Simulation summary

compound	symmetry	system	theory	result
framework Hf in ferrierite-type SiO₂ (2 Ge)	-	-	PBE-D3	H<sub>2</sub>O binding energy 87.3 kJ mol⁻¹; theoretical density 2.10 g/cm³; pore-limiting diameter (PLD) 4.3 Å
CoB	Pnma	(210) surface	DFT-r2SCAN	DFT-r2SCAN reaction barrier for NH<sub>3</sub> dissociation starting from the free molecule and clean surface 0.17 eV; r2SCAN activation energy for dissociation of adsorbed NH<sub>3</sub> 1.29 eV; E<sub>TS</sub>(NH<sub>3</sub> dissociation, r²SCAN) 0.17 eV; adsorption energy of the undissociated NH<sub>3</sub> molecule with the r²SCAN meta-GGA -1.13 eV; r²SCAN co-adsorption energy of adjacent NH<sub>3</sub> fragments -1.22 eV
breithauptite (NiSb)	P63/mmc	(20-21) surface, no spin	DFT-PBE	E<sub>surf</sub> 0.7 J/m^2
Zr<sub>2</sub>N<sub>2</sub>Se(10-10) surface	P6<sub>3</sub>/mmc	-	r2SCAN+rVV10	E<sub>surf</sub> 1.3 J/m^2
Ag grown at 100 ML/s on Ag(100) held at 390 K	-	-	DFT-PBE	surface diffusion barrier on terraces 0.434 eV; step-descent barrier 0.500 eV
CaLuAu2	Fm-3m	-	DFT-r2SCAN	V/N 22 A^3/atom
Ba<sub>3</sub>Sc<sub>4</sub>O<sub>9</sub>	R-3	-	DFT-HSE06	calculated minimum vertical gap between the valence and conduction bands 5.32 eV
Sc<sub>2</sub>Co<sub>3</sub>Cu	R-3m	-	DFT-r2SCAN	E<sub>form</sub> -0.3 eV/atom